Computed values

Calculations on CaCo2SiGa (I4mm) (on the lattice of CaCo2SiSb) with HSE yield a N(E) within ~0.2 eV of EF of 0.370 states/eV per atom.
With r2SCAN+D3(BJ), we obtain for CsK3H4 (cesium potassium hydride) (I4/mmm) (P = 4.5 GPa) a cell volume per atom of 20 Å^3/atom.
Calculations on LiAcPb2Se4 (lithium actinium lead selenide) (I4/mmm) with GGA-PBEsol yield a bulk elastic modulus of 49 GPa.
With PET-OMat-S (machine-learned potential), we obtain for Sr4SbCl5 (Immm) a bulk elastic modulus of 25 GPa.
Calculations on barium fluoride (P6_3/mmc) with PET-MAD-S 1.6 (machine-learned potential) yield a total energy relative to the CaF₂-type structure of 91.85 meV per atom.
Calculations on V2Pt3Zn (P4/mmm) (+1.5% uniaxial strain along [001]) with GGA-PBEsol yield a N(E) within ~0.2 eV of EF of 0.597 states/eV per atom, a strain energy per atom of 2.538 meV per atom and an applied uniaxial stress (σ > 0 for tension) of 3.985 GPa.
Calculations on intermetallic MoRh2Zn (Pmmm) with HSE yield a vt (polycrystal) of 3.139 km/s and a θD from the mean sound velocity of 433.6 K.
Calculations on CsNaCdTe2 (cesium sodium cadmium telluride) (I-4m2) with GGA-PBEsol yield an average electron effective mass of 0.15 m₀.